orthorhombic Al5Fe6Mn(010) surface (No. 65), 18.0-Å-thick slab; DFT (PBEsol); surface energy per unit area: 2.3 J/m^2
tetragonal Co2FeNi2Pt3(110) surface (No. 99), 9.4-Å-thick slab; DFT (PBEsol); surface energy per unit area: 2.5 J/m^2
tetragonal Al2CuSe4(101) surface (No. 121), 4.8-Å-thick slab; PET-OMat-S (machine-learned potential); surface energy per unit area: 0.4 J/m^2
Zr4Zn3Al (P4/mmm), (110) surface, 6.5 Å film; optPBE-vdW (remark: doubtful: it includes the strain energy of another functional's geometry); surface energy per unit area: 1.6 J/m^2
MgTaN2 (I41/amd), (101) surface, 7.7 Å film; MACE-MPA-0 (machine-learned potential); surface energy per unit area: 2.0 J/m^2
LuRe2 (P63/mmc), (10-10) surface, 13.8 Å film; DFT (r2SCAN); surface energy per unit area: 2.5 J/m^2
rhombohedral GeSeSnTe(010) surface (No. 160), 8.3-Å-thick slab; DFT (r2SCAN) (remark: doubtful: it includes the strain energy of another functional's geometry); surface energy per unit area: 0.2 J/m^2
trigonal AlGa2InP4(11-20) surface (No. 156), 3.9-Å-thick slab; PET-OMat-S+D3(BJ) (machine-learned potential); surface energy per unit area: 0.8 J/m^2